Computed values

r2SCAN+rVV10 run on wurtzite AlN with Ca on 16.7% of the cation sites and Hf on 16.7% of the cation sites, stress-free, one quasi-random Al32Ca8Hf8N48 cell finished: mean Born effective charge of Al (perpendicular to c) = 2.63 e, mean Born effective charge of Al (along c) = 2.74 e, mean Born effective charge of Ca (perpendicular to c) = 2.18 e, mean Born effective charge of Ca (along c) = 2.24 e, mean Born effective charge of Hf (perpendicular to c) = 3.49 e, mean Born effective charge of Hf (along c) = 3.81 e
r2SCAN meta-GGA run on NiAl (space group Pm-3m), free-standing 0.74 nm thick (111) film, 9 atomic layers, both faces Al-terminated, with 7.1 O atoms/nm² adsorbed in an ordered layer on the top face finished: height of O above the film's highest atom = 0.35 Å, shortest distance from adsorbed O to Al = 1.88 Å, shortest distance from adsorbed O to Ni = 1.99 Å
r2SCAN molecular dynamics run on bare Si(100) p(2x2) slab with tilted dimers, one impact of a neutral 50 eV Ar atom, perpendicular incidence, nominal impact point 0.1 Å from the topmost Si, incidence axis 0.10 Å from Si in the top layer and 1.82 Å from Si 1.4 Å below that layer, T_s = 0 K, depth zero at the host's topmost atom and increasing into the bulk (remark: one trajectory, not a mean) finished: kinetic energy of the projectile (at 0.8 fs) = 49.99 eV, kinetic energy of the projectile (at 5 fs) = 49.82 eV, kinetic energy of the projectile (at 9.2 fs) = 48.91 eV, kinetic energy of the projectile (at 13.5 fs) = 45.98 eV, kinetic energy of the projectile (at 18.1 fs) = 25.03 eV, kinetic energy of the projectile (at 19.2 fs) = 16.67 eV
PBE0-D3(BJ)//ωB97X-D3(BJ) run on gas-phase dissociative ionization e⁻ + nPrCHO → nPr + HCO⁺ + 2 e⁻, parent molecule: butanal finished: thermochemical threshold energy at 0 K = 11.88 eV
PBEsol on HSE06 geometries run on SiO2 on 4H-SiC(0001) and (000-1) (model 4), Si vacancy (charge +1; spin moment 1 μB; 3.9 Å into the 4H-SiC from the interface at the C face (000-1) of 4H-SiC; nearest its centre are C at 0.4 Å, C at 1.7 Å and C at 1.7 Å) in a stack (remark: atoms' shifts narrowly missed their lab check; one small model of the interface; atoms move off their sites) finished: initial-state C 1s binding-energy shift caused by the defect (one atom 0.4 Å from the defect's centre) = 2.47 eV, initial-state C 1s binding-energy shift caused by the defect (mean over 2 atoms 1.7 Å from the defect's centre, the lower in value of 2 sorts there) = 1.06 eV, initial-state C 1s binding-energy shift caused by the defect (one atom 1.7 Å from the defect's centre, the higher in value of 2 sorts there) = 1.10 eV, initial-state Si 2p binding-energy shift caused by the defect (mean over 5 atoms 3.0 Å from the defect's centre, the lower in value of 2 sorts there) = 0.41 eV, initial-state Si 2p binding-energy shift caused by the defect (one atom 3.0 Å from the defect's centre, the higher in value of 2 sorts there) = 0.45 eV, initial-state Si 2p binding-energy shift caused by the defect (mean over 2 atoms 3.1 Å from the defect's centre, the lower in value of 2 sorts there) = 0.26 eV
rev-vdW-DF2 run on adsorbed Ta(HF)NF3 species on the N-terminated (10-11) facet of ε-phase TaN (remark: some starts fell apart, so it may be short-lived) finished: Ta-N bond length within the adsorbate = 1.87 Å
ωB97M-V//ωB97X-D3(BJ) run on gas-phase dissociation Ir(Me-amd)(C2H4)⁺ → Ir(C2H4)⁺ + Me-amd, Me-amd: N,N'-dimethylacetamidinato (remark: not checked against measurements) finished: dissociation energy at 0 K = 4.83 eV
ωB97M-V//ωB97X-D3(BJ) run on gaseous HfF2(OH), name: difluoro(hydroxo)hafnium finished: change in the cation's energy on relaxing from the neutral's geometry = -0.30 eV, change in the anion's energy on relaxing from the neutral's geometry = -0.06 eV